Calculations on H2O adsorbed on a full inhibitor layer of 3-hexyne (bound by hexyne → C6H9* + ½ H2; 2.7 per nm²) on Cu (111), bare (1.48 nm² cell) with rev-vdW-DF2//r²SCAN+rVV10 (remark: r2SCAN+rVV10 missed its lab check on layers' densities and losses) yield a molecular adsorption energy (negative if bound) of -0.30 eV. Calculations on MoCl5 adsorbed on a full inhibitor layer of tris(dimethylamino)(methyl)silane (bound by SiMe(NMe2)3 + H* → SiC5H15N2* + C2H7N; 1.4 per nm²), less one molecule per cell, on amorphous SiO2 film surface with an areal OH density of 4.1/nm² (1.45 nm² cell) with optB88-vdW//r²SCAN+rVV10 (remark: not checked against measurements; one patch of a glass that a learned potential made; the slab has a lower form) yield a molecular adsorption energy (negative if bound) of -1.46 eV.